Simulation summary

- the reaction Al(CH3)Cl* → Al(CH3)* + Cl* on Al/Ni-terminated NiAl(110): harmonic transition-state theory on rev-vdW-DF2 (remark: this method missed its lab check on barriers; no saddle was found on the path) log10 of the forward rate constant in s⁻¹ (200 °C) 9.0, log10 of the forward rate constant in s⁻¹ (300 °C) 9.8, log10 of the forward rate constant in s⁻¹ (400 °C) 10.4
- bare Ru(0001), reaction [C2H5O]* + Hf(NEtMe)4 → NEtMe* + [C2H5O]Hf(NEtMe)3 (Hf(NEtMe)4 = tetrakis(ethylmethylamido)hafnium) at a full inhibitor layer of ethanol (bound by EtOH → C2H5O* + ½ H2; 5.7 per nm²), less one molecule per cell,, 1.57 nm² cell: r²SCAN+rVV10 (remark: an unconfirmed saddle) reacting Hf-O distance at the transition state 2.02 Å, reacting Hf-N distance at the transition state 2.37 Å, reacting N-Ru distance at the transition state 2.80 Å
- monoclinic ordered Hf₀.₅Zr₀.₅O₂ (space group Pc, no. 7), V_Zr defect, polar orthorhombic phase, Hf and Zr in alternate (001) planes, charge -3, spin 1/2, about C1 symmetry, nucleus: Hf with 7 O at 2.01 to 2.31 Å, 4.17 Å from the atom with the most spin: PBEsol on HSE06 geometries (remark: this charge is never the stable one) net spin on the atom (in its Voronoi cell) 0.008 electrons
- m-hafnium oxide, Sn_Hf-Oᵢ complex, charge +2, atom: Hf with 8 O at 2.04 to 2.26 Å, 2.3 Å from the defect: PBEsol ΔSCF on r²SCAN geometries (remark: such values missed their lab check, which had only other elements; the frozen core may make Hf's shifts 10 to 20% too large) core-level Hf 4f binding-energy shift (relative to the perfect crystal) 0.64 eV
- gaseous AsFCl2, name: dichlorofluoroarsine: ωB97M-V//ωB97X-D3(BJ) vertical ionization energy 11.22 eV
- isolated neutral F–Sn atom pair, lowest electronic state found, spin-unrestricted: scalar-relativistic MP2 (remark: unlike r2SCAN's) net number of unpaired spins (1 Å apart) 1
- clean (110) facet of Mo, reaction C3H9Si* + H2 → C3H10Si + H* at a full inhibitor layer of chlorotrimethylsilane (bound by SiMe3Cl → SiC3H9* + Cl*; 2.0 per nm²), 1.54 nm² cell, gas at 10 Pa: transition-state theory on optB88-vdW//r²SCAN+rVV10 (remark: r2SCAN+rVV10 missed its lab check on layers' densities and losses; a barrierless path may exist; the adsorbed product is no minimum; the products lie above the transition state; the saddle covers only an earlier part of the step) log10 of the net rate per site in s⁻¹, ignoring competing reactions (150 °C) -1.8, log10 of the net rate per site in s⁻¹, ignoring competing reactions (250 °C) 1.3, log10 of the net rate per site in s⁻¹, ignoring competing reactions (350 °C) 1.7, log10 of the net rate per site in s⁻¹, ignoring competing reactions (450 °C) 1.9
- OH-terminated amorphous InGaZnO₄ (6.9 OH nm⁻²), reaction O-H* + Hf(NMe2)4 → O-Hf(NMe2)3* + HNMe2 (Hf(NMe2)4 = tetrakis(dimethylamido)hafnium) at a full inhibitor layer of aniline (bound by aniline + OH* → C6H6N* + H2O; 4.3 per nm²), 1.16 nm² cell, gas at 10 Pa: transition-state theory on rev-vdW-DF2//r²SCAN+rVV10 (remark: not checked against measurements; a higher saddle may lie on the way; may be too low, as electrons probably enter the slab's coarsely sampled conduction band; one patch of a glass that a learned potential made; the slab has a lower form; with estimated vibrations) log10 of the rate constant of the reaction from the adsorbed state in s⁻¹ (250 °C) -26.3
- polar orthorhombic (Pca21) ZrO2 with Al on 6.25% of the cation sites, compensating vacancies on 1.56% of the O sites and uncompensated vacancies on 3.12% of the O sites, stress-free, one quasi-random Zr30Al2O61 cell: DFT-r2SCAN (remark: not checked against measurements) mean static permittivity (at fixed strain) 26.4, mean optical permittivity 5.38, static permittivity along the long axis a (at fixed strain) 21.6, static permittivity along b (at fixed strain) 28.3, static permittivity along the polar axis c (at fixed strain) 29.2
- one Sn atom on free-standing monolayer 1T-TiS2 with one S vacancy in the upper face, where it lands from below: r²SCAN+rVV10 (remark: the spin state depends on the k-mesh) Hirshfeld moment of Sn 0.01 μB, net spin moment 3.02 μB
- α-cristobalite SiO2(101) with 4.9 single silanols per nm², C atom (in C7H12HfNO; bonded to H, 2 C and Hf; one of 5 alike) of the adsorbed product of the step O-Hf(C5H5)(NMe2)2* + H2O → O-Hf(C5H5)(NMe2)(OH)* + HNMe2 (earlier: HfCp(NMe2)3 binds at O-H and loses NMe2 as HNMe2), coverage 0.61 per nm²: PBEsol ΔSCF on r²SCAN+rVV10 geometries (remark: its lab check passed, but had no case like this; the product may have lower forms) core-level C 1s binding energy (from the vacuum level of the adsorbate-free surface, calibrated to one measured line) 290.31 eV
- V_O defect in amorphous In-Ga oxide, In/Ga = 3/1, mean over sites: HISS (remark: a learned potential made the glass; not checked against measurements; leaves out sites that trap nothing, so probably too deep for the whole film; some of its traps are shallow in r2SCAN, and may ionise in a larger cell) transition level below conduction band (+2/0) -0.12 eV, transition level below conduction band (+2/0, after any downhill hop at each charge) -0.35 eV, transition level below conduction band (+2/0, with both charges kept at one site) 0.10 eV